First-principles data

Formula	Space group	System	Functional	Remark	Weakest principal silicon-29 hyperfine coupling [MHz]	Median-magnitude eigenvalue of A(²⁹Si) [MHz]	²⁹Si principal hyperfine coupling constant of largest magnitude [MHz]
quartz (SiO₂)	P3₂21	Cu interstitial (Cuᵢ), charge +2, spin 1/2, about C1 symmetry, nucleus: Si with 4 O at 1.57 to 1.69 Å, 2.76 Å from the atom with the most spin, the lower in isotropic coupling's size of 2 such	HSE06 hybrid DFT	the isotropic part lacks core polarization	2.49	3.67	4.37
diamond cubic Si	-	Zn–Fe defect pair (Zn_{Si}–Feᵢ), charge 0, spin 2, about Cs symmetry, nucleus: Si with 4 Si at 2.36 to 2.41 Å and 1 Fe at 2.75 Å, 2.75 Å from the atom with the most spin	HSE06 hybrid DFT	the isotropic part lacks core polarization	-5.50	-6.59	-9.19
4H-SiC	-	Al–H defect pair (Al_{Si}–Hᵢ), 4H polytype, charge -1, spin 1/2, on the quasi-cubic site of Si, about Cs symmetry, nucleus: Si with 4 C at 1.89 to 1.91 Å and 1 H at 2.02 Å, 2.02 Å from the atom with the most spin	HSE06 hybrid DFT	this charge is never the stable one; the isotropic part lacks core polarization	-28.0	-29.1	-29.6